DFT results

crystal, space group, system, method, remark, result
La2FeAlO6, No. 225, -, SevenNet-l3i5 (machine-learned potential), -, longitudinal sound velocity v_l (polycrystalline) 5.836 km/s; shear sound speed (polycrystalline) 3.709 km/s; Debye temperature Θ_D from the average sound velocity 536.9 K
Li2TaNbO6, No. 5, under biaxial strain of +2% in the (100) plane, r2SCAN meta-GGA, -, strain energy 3.577 meV atom⁻¹; average of the two in-plane principal stresses (tension taken as positive) 2.826 GPa
Sr2NbSnO6, No. 83, -, MACE-MPA-0 (machine-learned potential), -, volume per atom 13.8 Å³/atom
Mg2GeO2Te2, No. 8, -, r2SCAN meta-GGA, -, density of states within about 0.4 eV of the Fermi energy 0.089 states/eV per atom
GeSi5, No. 156, -, Tersoff (force field), without LO-TO splitting, highest Γ-point phonon frequency 525 1/cm
Ba2OBr2, No. 65, -, DFT (PBE), doubtful, hole effective mass (harmonic mean over directions) 2.012 mₑ
Al2PSb, No. 160, at 2 GPa, HSE06 hybrid DFT, -, calculated minimum direct band gap 1.131 eV
LaSc3N4, Cmmm, on the lattice of YSc3N4, PBE0, -, calculated minimum direct band gap 1.325 eV